First-principles data

crystal	space group	case	functional	chemical isomer shift of Ir relative to iridium metal [mm/s]
BiIrS2 (bismuth iridium sulfide)	R-3m	193Ir Mössbauer parameters	DFT-r2SCAN	-0.45
Ni3IrB2 (nickel iridium boride)	C2/m	193Ir Mössbauer parameters	DFT-r2SCAN	-0.02
Zr4RhIr	I422	193Ir Mössbauer spectrum	DFT-r2SCAN	2.53
La2Ir	Cmc21	193Ir Mössbauer spectrum	DFT-r2SCAN	2.87
intermetallic TiNiIrAl	F-43m	193Ir Mössbauer parameters	DFT-r2SCAN	1.39
intermetallic Rh2Ir2Cu	P-3m1	193Ir Mössbauer parameters	DFT-r2SCAN	0.24
intermetallic Y2IrGa	P4/mmm	193Ir Mössbauer parameters	DFT-r2SCAN	1.29
SmIr3B2 (samarium iridium boride)	P6/mmm	193Ir Mössbauer parameters	DFT-r2SCAN	0.01
intermetallic Ni2Rh4IrPt2	C2/m	193Ir Mössbauer parameters	DFT-r2SCAN	0.24
IrGaGe2 (iridium gallium germanide)	Cmcm	193Ir Mössbauer parameters	DFT-r2SCAN	-0.14
intermetallic Ce2Ir2Pb	P4/mbm	193Ir Mössbauer parameters	DFT-r2SCAN	2.02
intermetallic PrIrIn5	P4/mmm	193Ir Mössbauer parameters	DFT-r2SCAN	-0.80
Hf3NiIr2ZnGa2	Amm2	193Ir Mössbauer spectrum	DFT-r2SCAN	1.52
AgIrCl6	C2	193Ir Mössbauer spectrum	r²SCAN+rVV10	-1.00
intermetallic Hf6IrGa2	P-62m	193Ir Mössbauer parameters	DFT-r2SCAN	2.59
UIrSi3 (uranium iridium silicide)	I4mm	193Ir Mössbauer parameters	DFT-r2SCAN	0.74
Ca2GaIrO6 (calcium gallium iridium oxide)	P21/c	193Ir Mössbauer parameters	DFT-r2SCAN	-0.24
intermetallic Zr3RhIr2Ga3	P-62m	193Ir Mössbauer parameters	DFT-r2SCAN	1.57
intermetallic La2IrPdZn	P4/nmm	193Ir Mössbauer parameters	DFT-r2SCAN	3.55
intermetallic RhIrIn2	Pmmm	193Ir Mössbauer parameters	DFT-r2SCAN	-1.48
IrCs2Cl2F4	I4/mmm	193Ir Mössbauer parameters	r²SCAN+rVV10	-1.23
intermetallic LaScIr2Al	I-4m2	193Ir Mössbauer parameters	DFT-r2SCAN	2.04
Y4Rh3Ir	P4/mmm	193Ir Mössbauer spectrum	DFT-r2SCAN	1.79
Zr3Ir	I-42m	193Ir Mössbauer spectrum	DFT-r2SCAN	2.58